Calculated properties

MoIr2Al (P4/mmm), Ru substituting for Ir, 1 in 16 by r2SCAN → electronic DOS in a window of about ±0.4 eV centered on the Fermi energy 0.318 states/eV per atom
Sc₁₀As₃Se₃ (P31m, #157), neutral scandium vacancy (5-fold site), periodic cell with 48 atoms by PBEsol → electronic DOS in a window of about ±0.4 eV centered on the Fermi energy 0.741 states/eV per atom
Ti₂PtPd (Cmmm, #65), cadmium replacing palladium, 1/8 substitution by HSEsol → electronic DOS in a window of about ±0.4 eV centered on the Fermi energy 0.773 states/eV per atom
MgCu₄Bi (F-43m, #216) by PBEsol (remark: doubtful) → electronic DOS in a window of about ±0.4 eV centered on the Fermi energy 0.336 states/eV per atom
Hf₆TiN₇ (R-3m, #166), zirconium replacing hafnium (site 1 of 3), with 16.7% zirconium by MS-B86bl → electronic DOS in a window of about ±0.4 eV centered on the Fermi energy 0.318 states/eV per atom
Ta₃Nb₂Ge (Cmmm, #65) by PBEsol → electronic DOS in a window of about ±0.4 eV centered on the Fermi energy 0.775 states/eV per atom, ΔE_mix vs. Cmmm Nb₅Ge and Cmmm Ta₅Ge 1.181 meV/atom
Sc₃ZrO (Cm, #8), neutral zirconium vacancy (12-fold site), periodic cell with 30 atoms by r2SCAN → electronic DOS in a window of about ±0.4 eV centered on the Fermi energy 1.015 states/eV per atom
Pt₂NiCu₃ (C2/m, #12), iron replacing platinum, 1/12 substitution by WC (remark: doubtful) → electronic DOS in a window of about ±0.4 eV centered on the Fermi energy 0.722 states/eV per atom, near-EF spin polarization -10.68 %, net spin magnetization integrated over the cell 3.921 μ_B